Simulation summary

As measured, Al(OH)3 (P21/c) has a formation enthalpy of -609.4 kcal/mol for Al2O3(H2O)3 (β-Al2O3·3H2O, 298 K) and a cohesive energy of 716.42 kcal/mol (enthalpy of atomisation at 298.15 K). the RPA on formation and cohesion (on r2SCAN's orbitals) predicts that gibbsite aluminum hydroxide has a RPA formation energy of -1.90 eV per atom and a cohesive energy in the random-phase approximation of 4.41 eV per atom. the RPA on formation and cohesion (on r2SCAN's orbitals) gives cubic Ti6PtGa in Pm-3, no. 200 (remark: from hcp Ti) a RPA formation energy of -0.46 eV per atom. the RPA on formation and cohesion (on r2SCAN's orbitals) predicts that trigonal Mg2ZnP2 in P3m1, no. 156 has a RPA formation energy of -0.67 eV per atom and a cohesive energy in the random-phase approximation of 2.77 eV per atom. Experimentally, Ca3N2 (Ia-3) has a formation enthalpy of -103.2 kcal/mol. the RPA on formation and cohesion (on r2SCAN's orbitals) predicts that monoclinic calcium nitride in C2/m, no. 12 has a RPA formation energy of -0.79 eV per atom and a cohesive energy in the random-phase approximation of 3.63 eV per atom. the RPA on formation and cohesion (on r2SCAN's orbitals) predicts that rhombohedral Sc2CuS in R-3m, no. 166 has a RPA formation energy of -1.03 eV per atom and a cohesive energy in the random-phase approximation of 4.50 eV per atom. the RPA on formation and cohesion (on r2SCAN's orbitals) predicts that hexagonal Ti3Si in P6_3/mmc, no. 194 (remark: from hcp Ti) has a RPA formation energy of -0.43 eV per atom. When InF3 (R-3c) is measured, the formation enthalpy is -1189 kJ/mol. the RPA on formation and cohesion (on r2SCAN's orbitals) gives rhombohedral indium fluoride in R-3c, no. 167 (remark: from fcc In) a RPA formation energy of -2.69 eV per atom. the RPA on formation and cohesion (on r2SCAN's orbitals) predicts that LaZnIn in P63/mmc has a RPA formation energy of -0.50 eV per atom. the RPA on formation and cohesion (on r2SCAN's orbitals) predicts that Co2HfAl in Fm-3m (remark: from ferromagnetic hcp Co) has a RPA formation energy of -0.448 eV per atom. the RPA on formation and cohesion (on r2SCAN's orbitals) predicts that LaCdAl in C2/m has a RPA formation energy of -0.438 eV per atom. the RPA on formation and cohesion (on r2SCAN's orbitals) predicts that La3Ni2In7 in Cmmm (remark: from fcc In) has a RPA formation energy of -0.47 eV per atom. the RPA on formation and cohesion (on r2SCAN's orbitals) predicts that Ba2MnO4 in I4/mmm (remark: from α-Mn) has a RPA formation energy of -2.62 eV per atom.